Calculated properties

Cu2Si (space group No. 71)
functional: r²SCAN
interband ε2 (3 eV): 11
interband ε2 (5 eV): 8.3

Cr3V(PO4)6 (space group No. 1)
functional: r²SCAN+U
elastic constant (C11): 138 GPa
elastic constant (C12): 14.0 GPa
elastic constant (C13): 41.2 GPa
elastic constant (C22): 130 GPa
elastic constant (C23): 45.1 GPa
elastic constant (C33): 97.8 GPa

Sr2AgN (space group No. 160)
functional: r²SCAN+rVV10
mean Bader basin volume (Sr): 19.8 Å³
mean Bader basin volume (Ag): 36.7 Å³
mean Bader basin volume (N): 21.2 Å³

Pb2NbO2(SeO3)2Cl (space group P21)
functional: r²SCAN
mean Bader charge (Pb): 1.49 e
mean Bader charge (Nb): 2.85 e
mean Bader charge (Se): 2.06 e
mean Bader charge (Cl): -0.70 e
mean Bader charge (O): -1.16 e

NaZr2VF11 (space group C2/m)
functional: r²SCAN+U shifted to the HSE06 gap
onset of direct absorption at 1 per μm: 3.17 eV
calculated onset above band gap: 0.01 eV
onset of direct absorption at 10 per μm: 3.57 eV
direct absorption at 589 nm: 0.00 per μm
efficiency of an ideal solar cell 0.5 μm thick by direct absorption: 2.6 %

ZnFeGe2O6 (space group C2/c)
functional: r²SCAN+U
hole mass (along c): 4.8 m_e

ZrNb4Mo5 (space group No. 123)
functional: r²SCAN
energy of formation: -0.08 eV per atom

LaPdBN (space group No. 129)
functional: r²SCAN
energy of formation: -1.12 eV per atom

FeRh2 (space group P-3m1)
functional: r²SCAN
absorption of a small sphere in water (400 to 700 nm): 9.0 μm²/μm³
absorption of a small sphere in water (700 to 1350 nm): 2.2 μm²/μm³

cesium tetrafluoroaluminate (space group No. 189)
functional: r²SCAN
electron density of states mass: 0.57 m_e
effective density of conduction states at 300 K: 1.1e+19 per cm³
distance to the next conduction band: 0.74 eV
hole mass: 25 m_e
hole density of states mass: 21 m_e
effective density of valence states at 300 K: 2.5e+21 per cm³

InP2S6 (space group No. 146)
functional: r²SCAN+rVV10
shear modulus: 12.4 GPa
Young's modulus: 31.6 GPa
Poisson ratio: 0.27
density: 3.00 g/cm³
hydrostatic bulk modulus: 20.5 GPa
universal anisotropy index: 2.6

SrAgHg2F8 (space group I-4m2)
functional: r²SCAN
volume: 14.4 Å³ per atom

VMnPd6 (space group No. 123)
functional: r²SCAN
log moment slope with log volume: 0.95
hydrostatic bulk modulus: 169 GPa

C18H28N2Si2 (space group No. 2)
functional: r²SCAN+rVV10
mean Bader charge (N): -1.30 e
mean Bader charge (H): 0.03 e
mean Bader charge (Si): 2.92 e
mean Bader charge (C): -0.23 e

TiVBr6 (space group No. 162)
functional: HSE
calculated band gap: 1.44 eV

LiMn2Cl6 (space group No. 1)
functional: r²SCAN+U
nearest neighbours (Mn–Cl): 2.32 Å
nearest neighbours (Li–Cl): 2.42 Å